Q: What does LAK on r2SCAN geometries give for an O atom (bonded to 3 In; 3.66 Å from the defect) at interstitial H (charge +1; as a hydroxyl; nearest metals In at 2.7 Å, In at 2.8 Å, Zn at 2.8 Å, In at 2.9 Å and In at 3.1 Å) in amorphous In-Zn-O with In:Zn = 2:1 (remark: such values missed their lab check; a learned potential made the glass)?
A: The ¹⁷O quadrupolar coupling constant C_Q is 3.73 MHz.

Q: What does LAK on r2SCAN geometries give for an O atom (bonded to 2 Ga and 1 Zn; 3.86 Å from the defect) at interstitial H (charge -1; as a hydroxyl; nearest metals Zn at 2.4 Å, In at 2.6 Å, Ga at 2.6 Å, Ga at 2.6 Å and Zn at 2.7 Å) in amorphous In-Ga-Zn oxide (In:Ga:Zn = 1:3:6) (remark: such values missed their lab check; a learned potential made the glass; metals trap two of the electrons, and in HSE06 such forms are almost never as stable as charge +1)?
A: The ¹⁷O quadrupolar coupling constant C_Q is 4.88 MHz.

Task: estimate the LAK on r2SCAN geometries result for an O atom (neighbours Ga at 1.85 Å (which has 4 O), Zn at 1.87 Å (4 O), Zn at 1.95 Å (4 O); 3.83 Å from the defect) at an O vacancy with one H 4.1 Å away (charge -1; as H on metal; the missing O was bonded to 2 Ga and 1 Zn; the metals nearest to the vacant site are Zn at 1.3 Å, Ga at 1.4 Å, Ga at 2.5 Å, Ga at 3.3 Å and Ga at 3.7 Å) in amorphous Ga-Zn-O with Ga:Zn = 2:1 (remark: such values missed their lab check; a learned potential made the glass; metals trap two of the electrons; includes a lasting rearrangement of the glass).
Answer: ¹⁷O quadrupolar coupling constant C_Q 4.51 MHz and quadrupolar asymmetry 0.19

Task: estimate the r2SCAN with semicore states result for an O atom (bonded to 3 In at 2.05 to 2.07 Å) in amorphous In-Zn-O with In:Zn = 5:1 (sample 6, generated by quenching, no defect introduced) (remark: such values missed their lab check; a learned potential made the glass).
Answer: ¹⁷O quadrupolar coupling constant C_Q 5.10 MHz

Task: estimate the HSE06 on r2SCAN geometries result for an O atom (bonded to 3 Ga; 2.76 Å from the defect) at an O vacancy (charge 0; the missing O was bonded to 4 Ga; nearest metals Ga at 1.5 Å, Ga at 2.0 Å, Ga at 2.3 Å, Ga at 2.4 Å and Ga at 3.3 Å) in amorphous In-Ga-O with In:Ga = 1:5 (remark: such values missed their lab check; a learned potential made the glass; the sign means little, as η is near 1).
Answer: ¹⁷O quadrupolar coupling constant C_Q 4.64 MHz

Task: estimate the LAK on r2SCAN geometries result for an O atom (bonded to 4 Zn at 1.94 to 1.98 Å) in amorphous Ga-Zn-O with Ga:Zn = 1:5 (sample 4, generated by quenching, no defect introduced) (remark: such values missed their lab check; a learned potential made the glass).
Answer: ¹⁷O quadrupolar coupling constant C_Q -1.79 MHz

Task: estimate the r2SCAN with semicore states result for an O atom (bonded to 1 In and 3 Zn at 2.01 to 2.21 Å) in amorphous In-Zn-O with In:Zn = 1:2 (sample 4, generated by quenching, no defect introduced) (remark: such values missed their lab check; a learned potential made the glass; the sign means little, as η is near 1).
Answer: ¹⁷O quadrupolar coupling constant C_Q -2.79 MHz

Task: estimate the LAK on r2SCAN geometries result for an O atom (bonded to 3 In; 3.09 Å from the defect) at interstitial H (charge +1; as a hydroxyl; nearest metals Ga at 2.3 Å, Ga at 2.4 Å, In at 2.5 Å, Ga at 3.0 Å and In at 3.0 Å) in amorphous In-Ga oxide (In:Ga = 1:2) (remark: such values missed their lab check; a learned potential made the glass).
Answer: ¹⁷O quadrupolar coupling constant C_Q 4.68 MHz

Q: What does LAK on r2SCAN geometries give for an O atom (bonded to 4 In; 2.64 Å from the defect) at an O vacancy holding two H (charge 0; as two H on metals; the missing O was bonded to 4 In; nearest metals In at 2.1 Å, In at 2.2 Å, In at 2.3 Å, In at 2.4 Å and Ga at 3.2 Å) in amorphous 4:1:1 indium-gallium-zinc oxide (remark: such values missed their lab check; a learned potential made the glass)?
A: The ¹⁷O quadrupolar coupling constant C_Q is 2.28 MHz.

Q: What does DFT-r2SCAN give for an O atom (bonded to 4 In; 3.40 Å from the defect) at an O vacancy (charge +2; the missing O was bonded to 1 In and 2 Ga; nearest metals Ga at 2.6 Å, In at 2.7 Å, In at 2.9 Å, Ga at 2.9 Å and Ga at 3.5 Å) in amorphous In-Ga-O with In:Ga = 2:1 (remark: such values missed their lab check; a learned potential made the glass; includes a lasting rearrangement of the glass)?
A: The ¹⁷O quadrupolar coupling constant C_Q is 2.91 MHz and the quadrupolar asymmetry is 0.78.

Q: What does LAK on r2SCAN geometries give for an O atom (bonded to 1 In, 2 Ga and 1 Zn; 2.65 Å from the defect) at an O vacancy with one H 2.3 Å away (charge -1; as H on metal; the missing O was bonded to 3 In and 1 Ga; the metals nearest to the vacant site are In at 1.9 Å, In at 1.9 Å, Ga at 2.1 Å, In at 2.6 Å and Ga at 3.6 Å) in InGaZnO4 (amorphous) (remark: such values missed their lab check; a learned potential made the glass; it may ionize in a larger cell; metals trap two of the electrons, and in HSE06 such forms are almost never as stable as charge +1)?
A: The ¹⁷O quadrupolar coupling constant C_Q is 3.47 MHz.

Task: estimate the DFT-r2SCAN result for an O atom (bonded to 2 Ga and 1 Zn; 2.96 Å from the defect) at interstitial H (charge -1; as a hydroxyl; nearest metals Zn at 2.7 Å, In at 2.7 Å, In at 3.1 Å, Zn at 3.2 Å and Ga at 3.3 Å) in amorphous In-Ga-Zn oxide (In:Ga:Zn = 1:4:1) (remark: such values missed their lab check; a learned potential made the glass; metals trap two of the electrons, and in HSE06 such forms are almost never as stable as charge +1).
Answer: ¹⁷O quadrupolar coupling constant C_Q 4.89 MHz and quadrupolar asymmetry 0.63

Task: estimate the LAK on r2SCAN geometries result for an O atom (bonded to 2 Ga and 1 Zn at 1.83 to 2.03 Å) (the lower in coupling of 2 such) in amorphous Ga-Zn oxide (Ga:Zn = 1:2) (defect-free, quenched sample 6) (remark: such values missed their lab check; a learned potential made the glass).
Answer: ¹⁷O quadrupolar coupling constant C_Q 5.36 MHz

Q: What does LAK on r2SCAN geometries give for an O atom (bonded to 1 Ga and 2 Zn at 1.80 to 1.95 Å) in amorphous Ga-Zn-O with Ga:Zn = 1:1 (sample 4, generated by quenching, no defect introduced) (remark: such values missed their lab check; a learned potential made the glass)?
A: The ¹⁷O quadrupolar coupling constant C_Q is 4.83 MHz.

Task: estimate the HSE06 on r2SCAN geometries result for an O atom (bonded to 3 In and 1 Ga; to 1 In and 2 Ga without the defect; 1.79 Å from the defect) at an O vacancy (charge +2; the missing O was bonded to 2 In and 1 Ga; nearest metals Ga at 2.3 Å, In at 2.5 Å, In at 2.5 Å, Ga at 2.6 Å and In at 2.9 Å) in amorphous In-Ga-O with In:Ga = 3:1 (remark: such values missed their lab check; a learned potential made the glass).
Answer: ¹⁷O quadrupolar coupling constant C_Q 3.41 MHz

Task: estimate the DFT-r2SCAN result for an O atom (bonded to 4 Zn; 3.00 Å from the defect) at interstitial H (charge -1; as H on metal; nearest metals Zn at 1.7 Å, Zn at 1.7 Å, Zn at 2.9 Å, Zn at 3.1 Å and Zn at 3.2 Å) in amorphous In-Zn-O with In:Zn = 1:5 (remark: such values missed their lab check; a learned potential made the glass; usually not the lowest form at this charge).
Answer: ¹⁷O quadrupolar coupling constant C_Q 2.71 MHz and quadrupolar asymmetry 0.40

Task: estimate the LAK on r2SCAN geometries result for an O atom (bonded to 1 In and 3 Zn; 2.96 Å from the defect) at an O vacancy (charge +2; the missing O was bonded to 4 In; nearest metals In at 2.3 Å, In at 2.5 Å, In at 2.7 Å, In at 2.8 Å and Zn at 3.1 Å) in amorphous In-Zn-O with In:Zn = 1:1 (remark: such values missed their lab check; a learned potential made the glass; includes a lasting rearrangement of the glass).
Answer: ¹⁷O quadrupolar coupling constant C_Q 2.31 MHz

Q: What does LAK on r2SCAN geometries give for an O atom (neighbours Zn at 1.92 Å (which has 4 O), Ga at 2.07 Å (5 O), Zn at 2.24 Å (5 O), In at 2.30 Å (5 O), In at 2.34 Å (5 O); 2.88 Å from the defect) at an O vacancy (charge +2; the missing O was bonded to 3 In and 1 Zn; nearest metals In at 2.3 Å, In at 2.3 Å, In at 2.4 Å, Zn at 2.8 Å and Zn at 3.3 Å) in amorphous In-Ga-Zn oxide (In:Ga:Zn = 2:1:3) (remark: such values missed their lab check; a learned potential made the glass)?
A: The ¹⁷O quadrupolar coupling constant C_Q is -1.00 MHz and the quadrupolar asymmetry is 0.66.

Task: estimate the LAK on r2SCAN geometries result for an O atom (bonded to 1 In and 2 Ga; 3.72 Å from the defect) (the lower in coupling of 2 such) at interstitial H (charge -1; as a hydroxyl; nearest metals In at 2.4 Å, Ga at 2.6 Å, In at 2.8 Å, Ga at 3.1 Å and Ga at 3.3 Å) in amorphous In-Ga-O with In:Ga = 1:1 (remark: such values missed their lab check; a learned potential made the glass; metals trap two of the electrons, and in HSE06 such forms are almost never as stable as charge +1).
Answer: ¹⁷O quadrupolar coupling constant C_Q 3.82 MHz

Task: estimate the DFT-r2SCAN result for an O atom (bonded to 1 In and 2 Ga; 3.88 Å from the defect) at interstitial H (charge +1; as a hydroxyl; nearest metals Ga at 2.5 Å, In at 2.7 Å, In at 2.9 Å, Zn at 3.1 Å and Ga at 3.1 Å) in amorphous In-Ga-Zn oxide (In:Ga:Zn = 2:3:1) (remark: such values missed their lab check; a learned potential made the glass).
Answer: ¹⁷O quadrupolar coupling constant C_Q 4.15 MHz and quadrupolar asymmetry 0.77

Q: What does LAK on r2SCAN geometries give for an O atom (bonded to 3 Ga; 3.42 Å from the defect) at an O vacancy with one H 2.5 Å away (charge -1; as H on metal; the missing O was bonded to 3 Ga; the metals nearest to the vacant site are Ga at 1.1 Å, Ga at 1.6 Å, Ga at 2.5 Å, Ga at 3.1 Å and Ga at 3.4 Å) in Ga2O3 (amorphous) (remark: such values missed their lab check; a learned potential made the glass; metals trap two of the electrons)?
A: The ¹⁷O quadrupolar coupling constant C_Q is 5.63 MHz.

Task: estimate the HSE06 on r2SCAN geometries result for an O atom (bonded to 2 Ga and 1 Zn; to 3 Ga and 1 Zn without the defect; 3.49 Å from the defect) at an O vacancy holding two H (charge +2; as one H on metal and a hydroxyl; the missing O was bonded to 3 Ga; nearest metals Ga at 1.9 Å, Ga at 2.0 Å, Ga at 2.1 Å, Zn at 3.0 Å and Ga at 3.1 Å) in amorphous Ga-Zn oxide (Ga:Zn = 5:1) (remark: such values missed their lab check; a learned potential made the glass).
Answer: ¹⁷O quadrupolar coupling constant C_Q 3.50 MHz

Q: What does LAK on r2SCAN geometries give for an O atom (bonded to 4 In; 3.46 Å from the defect) at an O vacancy (charge +2; the missing O was bonded to 4 In; nearest metals In at 2.2 Å, In at 2.4 Å, In at 2.5 Å, In at 2.5 Å and In at 3.0 Å) in amorphous 3:2:1 indium-gallium-zinc oxide (remark: such values missed their lab check; a learned potential made the glass)?
A: The ¹⁷O quadrupolar coupling constant C_Q is -2.25 MHz.

Task: estimate the DFT-r2SCAN result for an O atom (bonded to 1 In and 3 Zn; 3.24 Å from the defect) at an O vacancy with one H 3.4 Å away (charge -1; as H on metal; the missing O was bonded to 4 Zn; the metals nearest to the vacant site are In at 1.8 Å, Zn at 1.9 Å, Zn at 1.9 Å, Zn at 2.7 Å and Zn at 3.1 Å) in amorphous In-Zn-O with In:Zn = 1:3 (remark: such values missed their lab check; a learned potential made the glass; it may ionize in a larger cell; metals trap two of the electrons, and in HSE06 such forms are almost never as stable as charge +1).
Answer: ¹⁷O quadrupolar coupling constant C_Q 3.11 MHz and quadrupolar asymmetry 0.79

Task: estimate the LAK on r2SCAN geometries result for an O atom (bonded to 2 In and 2 Zn; 3.19 Å from the defect) at an O vacancy with one H 4.3 Å away (charge -1; as H on metal; the missing O was bonded to 2 In and 2 Zn; the metals nearest to the vacant site are In at 1.7 Å, Zn at 1.9 Å, Zn at 2.0 Å, Zn at 2.6 Å and Zn at 3.3 Å) in amorphous 1:1:2 indium-gallium-zinc oxide (remark: such values missed their lab check; a learned potential made the glass; it may ionize in a larger cell; metals trap two of the electrons, and in HSE06 such forms are almost never as stable as charge +1; includes a lasting rearrangement of the glass).
Answer: ¹⁷O quadrupolar coupling constant C_Q -1.92 MHz